Simulation summary

Formula  Symmetry  Case  Method  Remark  Result
monoclinic zirconium(IV) oxide  P2_1/c, #14  oxygen monovacancy adjacent to an aluminum-for-zirconium substitution, charge 0, spin 1/2, on the O site with 3 Zr at a mean 2.09 Å, about C1 symmetry, nucleus: O with 1 Al at 1.85 Å and 2 Zr at 2.05 to 2.17 Å, 4.1 Å from the atom with the most spin  PBEsol on HSE06 geometries  -  isotropic ¹⁷O hyperfine coupling a -8.76 MHz; axial ¹⁷O hyperfine coupling b (A∥ = a + 2b) -0.91 MHz; quadrupole coupling eQVzz/h of ¹⁷O -1.14 MHz; net spin on the atom (in its Voronoi cell) 0.021 electrons
corundum (aluminum(III) oxide)  -  lanthanum-for-aluminum substitution adjacent to a carbon-for-oxygen substitution, charge +1, spin 1/2, about C1 symmetry, nucleus: O with 1 C at 1.45 Å and 2 Al at 1.86 to 1.98 Å, 1.45 Å from the atom with the most spin  PBEsol on HSE06 geometries  this charge is never the stable one  isotropic ¹⁷O hyperfine coupling a -2.61 MHz; axial ¹⁷O hyperfine coupling b (A∥ = a + 2b) -11.7 MHz; quadrupole coupling eQVzz/h of ¹⁷O -7.95 MHz; net spin on the atom (in its Voronoi cell) 0.065 electrons
HfO2  Pca21  Mg on Hf's site next to Ti on Hf's site, charge -1, spin 1/2, about C1 symmetry, nucleus: O with 3 Hf at 2.03 to 2.22 Å, 2.58 Å from the atom with the most spin  HSE06  this charge is never the stable one; the electron may be partly the host's own  isotropic ¹⁷O hyperfine coupling a -13.6 MHz; axial ¹⁷O hyperfine coupling b (A∥ = a + 2b) -12.3 MHz; quadrupole coupling eQVzz/h of ¹⁷O 2.04 MHz; field-gradient asymmetry η 0.57; net spin on the atom (in its Voronoi cell) 0.069 electrons; net s spin on the atom (in its PAW sphere) 0.002 electrons
alpha-quartz silicon(IV) oxide  -  lithium in an interstitial position adjacent to a germanium-for-silicon substitution, charge 0, spin 1/2, about C1 symmetry, nucleus: O with 1 Si at 1.60 Å and 1 Ge at 1.78 Å, 1.78 Å from the atom with the most spin  r2SCAN on HSE06 geometries  this charge is never the stable one; in a test radical the isotropic part was over 25% off the all-electron value  isotropic ¹⁷O hyperfine coupling a -72.4 MHz; axial ¹⁷O hyperfine coupling b (A∥ = a + 2b) -11.6 MHz
HfZrO4  Pc  Al on Zr's site next to Al on Zr's site, polar orthorhombic phase, Hf and Zr in alternate (001) planes, charge -1, spin 1/2, about C1 symmetry, nucleus: O with 1 Al at 1.87 Å and 1 Hf at 2.21 Å, with the most spin  r2SCAN on HSE06 geometries  this charge is never the stable one; in a test radical the isotropic part was over 25% off the all-electron value  isotropic ¹⁷O hyperfine coupling a -91.3 MHz; axial ¹⁷O hyperfine coupling b (A∥ = a + 2b) -110 MHz
HfSiO4  I41/amd  Al on Si's site next to Si on Hf's site, charge -2, spin 1/2, about C1 symmetry, nucleus: O with 1 Si at 1.67 Å, 1 Al at 1.75 Å and 1 Hf at 2.22 Å, 1.67 Å from the atom with the most spin  r2SCAN on HSE06 geometries  in a test radical the isotropic part was over 25% off the all-electron value  isotropic ¹⁷O hyperfine coupling a -57.5 MHz; axial ¹⁷O hyperfine coupling b (A∥ = a + 2b) -8.48 MHz
rutile (titanium(IV) oxide)  -  nickel-for-titanium substitution, charge +2, spin 1, about Cs symmetry, nucleus: O with 1 Ni at 1.87 Å and 2 Ti at 1.92 to 2.09 Å, 2.62 Å from the atom with the most spin  DD-PBE0 on HSE06 geometries  a lower, rearranged state exists; the ground state is unsure  isotropic ¹⁷O hyperfine coupling a -4.46 MHz; axial ¹⁷O hyperfine coupling b (A∥ = a + 2b) -1.94 MHz; quadrupole coupling eQVzz/h of ¹⁷O -7.55 MHz; net spin on the atom (in its Voronoi cell) 0.042 electrons
beta-gallium sesquioxide  C2/m, #12  tantalum-for-gallium substitution, charge +1, spin 1/2, on the Ga site with 6 O at a mean 2.00 Å, about Cs symmetry, nucleus: O with 2 Ga at 1.85 to 1.97 Å and 1 Ta at 2.01 Å, 2.01 Å from the atom with the most spin, mean of 2 alike  PBEsol on HSE06 geometries  sensitive to the k-mesh  isotropic ¹⁷O hyperfine coupling a -6.70 MHz; axial ¹⁷O hyperfine coupling b (A∥ = a + 2b) -2.87 MHz; net spin on the atom (in its Voronoi cell) 0.036 electrons
bixbyite yttrium sesquioxide  -  nitrogen-for-oxygen substitution adjacent to a calcium-for-yttrium substitution, charge +1, spin 1/2, on the Y site with 6 O at a mean 2.28 Å, about C1 symmetry, nucleus: O with 4 Y at 2.27 to 2.33 Å, 2.89 Å from the atom with the most spin  DD-PBE0 on HSE06 geometries  -  isotropic ¹⁷O hyperfine coupling a -4.28 MHz; axial ¹⁷O hyperfine coupling b (A∥ = a + 2b) -3.19 MHz; quadrupole coupling eQVzz/h of ¹⁷O -0.94 MHz; net spin on the atom (in its Voronoi cell) 0.018 electrons